[r²SCAN] Y2ZnGe [P21/m]: electron occupation of the 4p subshell per germanium atom = 3.5, centroid of the occupied Ge 4p PDOS (EF = 0) = -2.22 eV
[r2SCAN+rVV10] CaPO3F·2H2O [P-1]: electron occupation of the 1s subshell per hydrogen atom = 0.4, occupied H 1s band centre relative to the VBM = -6.63 eV, electron occupation of the 3p subshell per phosphorus atom = 1.0, occupied P 3p band centre relative to the VBM = -4.61 eV, electron occupation of the 2p subshell per oxygen atom = 5.1, occupied O 2p band centre relative to the VBM = -2.64 eV
[r²SCAN] HfFe4Ir [F-43m]: electron occupation of the 5d subshell per hafnium atom = 3.2, centroid of the occupied Hf 5d PDOS (EF = 0) = -2.90 eV, electron occupation of the 3d subshell per iron atom = 6.7, centroid of the occupied Fe 3d PDOS (EF = 0) = -2.72 eV, electron occupation of the 5d subshell per iridium atom = 8.0, centroid of the occupied Ir 5d PDOS (EF = 0) = -3.09 eV
[r²SCAN] Ge₁₀Rh₄Y₅ [P4/mbm]: electron occupation of the 4p subshell per germanium atom = 2.8, centroid of the occupied Ge 4p PDOS (EF = 0) = -3.14 eV
[r2SCAN+rVV10] Te₆Y₅ [C2/m]: electron occupation of the 4d subshell per yttrium atom = 2.1, electron occupation of the 5s subshell per tellurium atom = 1.7, centroid of the occupied Te 5s PDOS (EF = 0) = -12.41 eV, electron occupation of the 5p subshell per tellurium atom = 4.5, centroid of the occupied Te 5p PDOS (EF = 0) = -4.04 eV
[r²SCAN] Cu₃GaLa₂ [Pmm2]: electron occupation of the 4s subshell per gallium atom = 1.2, centroid of the occupied Ga 4s PDOS (EF = 0) = -6.30 eV, electron occupation of the 4p subshell per gallium atom = 2.3, centroid of the occupied Ga 4p PDOS (EF = 0) = -1.91 eV
[r2SCAN+rVV10] Sc(NO₃)₂(OH)·3H₂O [P-1]: electron occupation of the 3d subshell per scandium atom = 1.1, occupied Sc 3d band centre relative to the VBM = -2.75 eV, electron occupation of the 2p subshell per nitrogen atom = 1.8, occupied N 2p band centre relative to the VBM = -7.44 eV, electron occupation of the 1s subshell per hydrogen atom = 0.3, occupied H 1s band centre relative to the VBM = -6.62 eV
[r²SCAN] CuPd₁₄Sb [Amm2]: electron occupation of the 4d subshell per palladium atom = 9.3, centroid of the occupied Pd 4d PDOS (EF = 0) = -2.52 eV, electron occupation of the 3d subshell per copper atom = 9.8, centroid of the occupied Cu 3d PDOS (EF = 0) = -2.23 eV, electron occupation of the 5s subshell per antimony atom = 1.5, centroid of the occupied Sb 5s PDOS (EF = 0) = -10.38 eV